DFT results

glassy Al$_2$O$_3$, reaction Al-O + CH3OH → Al-OCH3 + H-O of one molecule with one Al-O bond, at one 1.81 Å bond picked as typical, with the attacked Al bonded to 4 O, and the leaving O to 4 Al at angles of 105°, 106° and 109° to the bond, with the molecule beside it, before it reacts | r2SCAN+rVV10 (remark: a learned potential made the glass; other bonds change too) | Bader effective charge of the Al being attacked: 2.48 e | Bader charge of the leaving oxygen: -1.70 e | net Bader charge on the reacting molecule's O: -1.28 e | Bader charge q(H) of the transferred atom: 0.65 e